Relaxed structures from a DFT study of the gas-phase reaction MoO2(acac)2 + C6H5OH → MoO(OC6H5)(acac)2(OH); second reactant: a molecular model of a phenolic hydroxyl, surface modeled: an oxidised carbon mask, or a resist, acac: acetylacetonate

They can include metastable forms and fragments. Learned potentials proposed many of the starting structures.

A free molecule (16 C, 20 H, 1 Mo and 7 O atoms, singlet), relaxed in ωB97X-D3(BJ):
44
pbc="F F F"
Mo -2.057 0.585 0.835
C -2.606 1.421 -2.518
H -3.501 1.928 -2.128
H -2.739 0.343 -2.333
H -2.528 1.593 -3.6
C -1.385 1.913 -1.791
O -1.459 1.88 -0.464
C -0.294 2.389 -2.448
H -0.357 2.429 -3.538
C 0.953 2.885 -1.84
C 1.972 3.432 -2.827
H 1.539 4.272 -3.394
H 2.868 3.772 -2.291
H 2.248 2.654 -3.557
O 1.197 2.869 -0.643
C 2.405 1.033 1.654
H 2.625 2.001 1.176
H 3.247 0.35 1.476
H 2.262 1.196 2.73
C 1.131 0.53 1.037
O 0.053 0.861 1.583
C 1.208 -0.294 -0.128
H 2.199 -0.531 -0.516
C 0.121 -0.836 -0.773
C 0.285 -1.751 -1.954
H -0.148 -2.732 -1.705
H -0.276 -1.342 -2.808
H 1.339 -1.878 -2.233
O -1.125 -0.646 -0.44
O -2.257 1.894 2.137
H -1.414 2.19 2.514
O -3.618 0.413 0.314
O -1.988 -0.922 1.972
C -1.078 -1.91 2.18
C -0.097 -1.763 3.166
H -0.081 -0.851 3.765
C 0.842 -2.777 3.355
H 1.61 -2.662 4.126
C 0.809 -3.93 2.567
H 1.55 -4.72 2.717
C -0.184 -4.074 1.595
H -0.224 -4.98 0.983
C -1.133 -3.07 1.4
H -1.917 -3.162 0.646

The reactants' complex (16 C, 20 H, 1 Mo and 7 O atoms, singlet), relaxed in ωB97X-D3(BJ):
44
pbc="F F F"
Mo -0.088 1.663 0.974
C 1.418 -0.819 -2.506
H 0.593 -0.683 -3.225
H 1.785 -1.851 -2.583
H 2.213 -0.104 -2.76
C 0.866 -0.507 -1.141
O 0.804 0.705 -0.817
C 0.403 -1.571 -0.318
H 0.519 -2.592 -0.679
C -0.308 -1.374 0.848
C -0.917 -2.522 1.597
H -0.677 -2.432 2.667
H -2.011 -2.462 1.487
H -0.572 -3.49 1.211
O -0.553 -0.214 1.382
C 2.675 4.534 -0.693
H 2.174 4.493 -1.673
H 2.277 5.41 -0.159
H 3.758 4.647 -0.835
C 2.33 3.291 0.077
O 1.064 3.145 0.292
C 3.313 2.416 0.511
H 4.351 2.646 0.275
C 3.032 1.279 1.312
C 4.163 0.429 1.834
H 3.999 -0.611 1.513
H 4.132 0.439 2.935
H 5.146 0.775 1.491
O 1.871 0.925 1.641
O -1.438 2.053 0.039
O -0.415 2.281 2.487
O -2.058 0.019 -1.848
H -1.954 0.855 -1.356
C -2.865 -0.827 -1.15
C -3.591 -0.419 -0.024
H -3.514 0.614 0.323
C -4.402 -1.338 0.646
H -4.965 -1.009 1.524
C -4.497 -2.661 0.209
H -5.136 -3.374 0.737
C -3.766 -3.06 -0.914
H -3.83 -4.093 -1.269
C -2.953 -2.154 -1.592
H -2.376 -2.454 -2.47

A free molecule (16 C, 20 H, 1 Mo and 7 O atoms, singlet), relaxed in ωB97X-V:
44
pbc="F F F"
Mo -2.04 0.574 0.825
C -2.611 1.443 -2.547
H -3.508 1.944 -2.147
H -2.743 0.361 -2.38
H -2.536 1.634 -3.626
C -1.388 1.927 -1.814
O -1.454 1.863 -0.487
C -0.305 2.43 -2.465
H -0.375 2.497 -3.555
C 0.941 2.923 -1.851
C 1.949 3.514 -2.824
H 1.502 4.365 -3.366
H 2.841 3.851 -2.279
H 2.234 2.761 -3.578
O 1.192 2.871 -0.655
C 2.429 1.045 1.623
H 2.625 2.026 1.157
H 3.285 0.382 1.429
H 2.292 1.191 2.704
C 1.159 0.526 1.01
O 0.077 0.854 1.556
C 1.238 -0.309 -0.149
H 2.228 -0.55 -0.538
C 0.145 -0.857 -0.784
C 0.302 -1.784 -1.958
H -0.135 -2.763 -1.699
H -0.263 -1.382 -2.815
H 1.355 -1.918 -2.24
O -1.1 -0.663 -0.446
O -2.232 1.889 2.12
H -1.387 2.19 2.491
O -3.602 0.396 0.308
O -1.965 -0.925 1.97
C -1.073 -1.927 2.197
C -0.094 -1.783 3.187
H -0.063 -0.859 3.773
C 0.822 -2.813 3.4
H 1.588 -2.702 4.175
C 0.768 -3.981 2.634
H 1.491 -4.785 2.803
C -0.223 -4.122 1.658
H -0.281 -5.04 1.063
C -1.15 -3.101 1.438
H -1.935 -3.192 0.682
